DFT results

| Crystal | Space group | Theory | Remark | net magnetic moment μ [μB per atom] |
|---|---|---|---|---|
| Ba2V2Se5 | Pnma | r2SCAN meta-GGA | the magnetic order is undecided | 0.00 |
| K2TaNb3O11 | #1 | r2SCAN meta-GGA | - | 0.00 |
| SrZr3CS5 | C2/m | r2SCAN meta-GGA | - | 0.00 |
| ScRhCu2 | #11 | r2SCAN meta-GGA | - | 0.00 |